Compound	Symmetry	Functional	Electron-phonon coupling λ
YSn4As5	#87	linear response in r²SCAN	0.60
InPb	#166	linear response in r²SCAN	1.68
Ti2CP	#194	linear response in PBEsol	0.66
ordered Hf0.5Zr0.5N	#166	linear response in PBEsol	0.67
Ti2MoB2	P4/mbm	linear response in PBEsol	0.35
Mg3ZrN	#156	linear response in r²SCAN	0.21
B2 PdBe	-	linear response in PBEsol	0.47
SrPtSb	#187	linear response in PBEsol	0.55
PtCd3	#139	linear response in PBEsol	0.31
ZrBH	#166	linear response in PBEsol	0.14
CaPt3P	#99	linear response in PBEsol	0.60
La2NCl	#166	linear response in PBEsol	0.17
titanium monophosphide (TiP)	#225	linear response in PBEsol	0.64
Mg2PtSi	#194	linear response in PBEsol	0.28
TiMo2B4	#71	linear response in PBEsol	0.41
RhCuH2	#166	linear response in PBEsol	0.51